{"formula": "sphalerite ZnSe", "case": "Pb_Zn defect, defect charge of +2", "xc": "r2SCAN", "remark": "such values missed their lab check, which had only other elements", "Se 3d core-electron binding energy shift ΔCEBE referenced to defect-free bulk (initial-state model, mean of 4 atoms at a distance of 2.7 Å from the defect centre) [eV]": 1.40, "Zn 2p core-electron binding energy shift ΔCEBE referenced to defect-free bulk (initial-state model, mean of 11 atoms at a distance of 4.1 Å from the defect centre) [eV]": 0.75}